DFT results

crystal, space group, case, method, remark, result
trigonal Sn3Ge2S2Se8, "P-3m1, no. 164", "substitutional Bi impurity at the S site (Bi_S), 1 in 6", HSE06+D3(BJ), doubtful: it relaxed to a cell whose proportions differ from the given one's by over 8%, ΔE_sub 2.51 eV
hexagonal AuNiMn4N2, "P-6m2, no. 187", "(11-20) face, 5.6 Å film", PBEsol+DMFT, -, largest screened d-shell local moment in the paramagnetic phase 3.643 μ_B; highest instantaneous on-site magnetic moment of the d electrons 3.808 μ_B
Mn2NbTa3, -, "(110)-cut slab, about 9 Å thick ({110} on the underlying cubic axes), with Ti for the outermost Mn", DFT (r2SCAN), -, electronic DOS in a window of about ±0.2 eV centered on the Fermi energy 1.086 states/eV per atom
monoclinic SnZn2As3, "Cc, no. 9", -, DFT (r2SCAN), -, electronic DOS in a window of about ±0.4 eV centered on the Fermi energy 0.381 states/eV per atom
rhombohedral ZnK4AsP, "R3m, no. 160", "substitutional Ba impurity at the K site (Ba_K) (next to 3 As, 6 K and 1 P), 1 in 16", LAK, doubtful: it includes the strain energy of another functional's geometry, ΔE_sub -0.07 eV
monoclinic GaInSSe, "C2/m, no. 12", "substitutional Pb impurity at the Ga site (Pb_Ga), 1 in 6", r2SCAN+D3(BJ), -, theoretical largest eigenvalue gap in the neighborhood of the Fermi level 0.464 eV; theoretical E_gap (HOMO-LUMO) 0.229 eV
trigonal Mo2W3NbC3, "P3m1, no. 156", -, DFT (PBEsol), -, electronic DOS in a window of about ±0.4 eV centered on the Fermi energy 0.434 states/eV per atom
B19 IrW, -, "(001) face, 9.6 Å film", DFT (PBEsol), -, vacuum work function 5.23 eV
PdRh, -, "(0001)-cut slab, about 9 Å thick ({0001} on the underlying hexagonal axes), with Li for the outermost Pd", DFT (r2SCAN), -, electronic DOS in a window of about ±0.2 eV centered on the Fermi energy 0.977 states/eV per atom
rhombohedral VWZr2C4, "R3m, no. 160", "(11-20) face, 4.7 Å film", N12, doubtful: it includes the strain energy of another functional's geometry, specific surface energy 3.12 J m-2
orthorhombic Ga2NP, "Pmc21, no. 26", "(110) face, 9.1 Å film", DFT-LDA, -, E_vac − E_VBM 5.56 eV
Cu2SnP2, P-3m1, "(10-11) surface, 5.9 Å film", SOGGA, doubtful: it includes the strain energy of another functional's geometry, specific surface energy 0.64 J m-2
monoclinic Mo6TaTi2, "C2/m, no. 12", -, DFT (PBEsol), -, electronic DOS in a window of about ±0.2 eV centered on the Fermi energy 0.845 states/eV per atom
monoclinic In3Pt2, "C2/m, no. 12", -, DFT (r2SCAN), -, electronic DOS in a window of about ±0.4 eV centered on the Fermi energy 0.223 states/eV per atom
tetragonal Zr4N5, "I4/m, no. 87", "(100) face, 7.2 Å film", DFT (r2SCAN), -, specific surface energy 1.55 J m-2
ZrNb3C2N2, P4/mmm, "(110) surface, 11.1 Å film", PET-OMat-S (machine-learned potential), -, specific surface energy 1.06 J m-2
Ba3Hf2MoO9, P-3m1, "neutral Ba vacancy (site 2 of 2), 30-atom cell, from the pure elements", BLYP, doubtful: it includes the strain energy of another functional's geometry, formation enthalpy 3.70 eV
trigonal Ag2PdY3, "P-3m1, no. 164", "(11-20) face, 10.0 Å film", DFT (r2SCAN), -, vacuum work function 3.25 eV
cubic TiSe2, "Fd-3m, no. 227", "(001) face, 5.0 Å film", r2SCAN+SOC, -, electron affinity (EA) 5.11 eV
Mg2PdSn2, I41/amd, -, DFT-LDA, doubtful: it includes the strain energy of another functional's geometry, ΔH_f -0.43 eV per atom
MoMnFeAl, F-43m, "(110) surface, 8.2 Å film", DFT (PBEsol), -, mean distance to the closest neighbouring atom 2.457 angstrom; slab thickness d between the centres of the outermost atoms 6.520 angstrom; minimum interatomic distance 2.414 angstrom
tetragonal Bi2Mg2Ba, "I4/mmm, no. 139", -, DFT (PBEsol), -, lowest q = 0 optical phonon frequency ν_opt (minus sign if imaginary) 53.11 1/cm
MgZn2S3, I-4m2, "As substituting for S (next to 4 Zn), 16.7% As", WC, -, theoretical largest eigenvalue gap in the neighborhood of the Fermi level 1.689 eV; theoretical E_gap (HOMO-LUMO) 0.000 eV
monoclinic In7AlP2Sb6, "Pm, no. 6", -, PET-OMat-S (machine-learned potential), -, G_VRH 19.49 GPa; Hill Young's modulus E_H 50.48 GPa; maximum zone-centre vibrational frequency of the computational cell 298.3 1/cm; enthalpy of mixing ΔH_mix from the R3m end members Al4PSb3 and In4PSb3 15.89 meV per atom; Poisson's ratio ν_H in the Hill approximation 0.295; empirically estimated Vickers hardness 2.943 GPa
tetragonal Sn2Ru, "I4/mcm, no. 140", "substitutional Sr impurity at the Ru site (Sr_Ru), 1 in 8", hybrid DFT (HSE06), -, electronic DOS in a window of about ±0.4 eV centered on the Fermi energy 0.359 states/eV per atom
tetragonal Sn2CdSe2S, "I4/mmm, no. 139", -, TM, doubtful: it includes the strain energy of another functional's geometry, enthalpy of mixing ΔH_mix from the I4/mmm end members CdSn2S3 and CdSn2Se3 6.821 meV per atom
monoclinic VHfSi2O7, "C2, no. 5", "substitutional Se impurity at the O site (Se_O) (site 1 of 4), 1 in 21", hybrid DFT (HSE06), doubtful: it includes the strain energy of another functional's geometry, ΔE_sub 5.67 eV
MgO8Cl2, P21/c, "F substituting for O (site 4 of 4), 1 in 32", DFT (r2SCAN), -, ΔE_sub -0.45 eV
monoclinic Nb3TaTiC4, "Cm, no. 8", -, hybrid DFT (HSE06), doubtful: it includes the strain energy of another functional's geometry, ΔH_f -0.81 eV per atom
tetragonal Mn4MoV5, "P4/mmm, no. 123", "(101) face, 11.3 Å film", r2SCAN+rVV10, -, specific surface energy 3.90 J m-2
rhombohedral LaGaO3, R-3c, "Nd substituting for La, 1 in 6", DFT (PBEsol), -, M_tot per cell 3 μ_B; maximum site-projected spin moment 2.894 μ_B
Nb10SeO3, Amm2, -, r2SCAN+D3(BJ), doubtful: the cell and its end members may not have kept one structure, enthalpy of mixing ΔH_mix from the I4/mmm end members Nb5O2 and Nb5Se2 61.30 meV per atom